{"compound": "wurtzite AlN", "space_group": "P63mc", "system": "S on N's site next to a vacancy of N, charge +1, spin 1/2, about C1 symmetry, nucleus: Al with 3 N at 1.88 to 1.90 Å, 2.67 Å from the atom with the most spin", "method": "HSE", "quadrupole coupling eQVzz/h of ²⁷Al [MHz]": 9.55, "field-gradient asymmetry η": 0.20, "net spin on the atom (in its Voronoi cell) [electrons]": 0.138, "net s spin on the atom (in its PAW sphere) [electrons]": 0.013, "net p spin on the atom (in its PAW sphere) [electrons]": 0.030, "net d spin on the atom (in its PAW sphere) [electrons]": 0.013}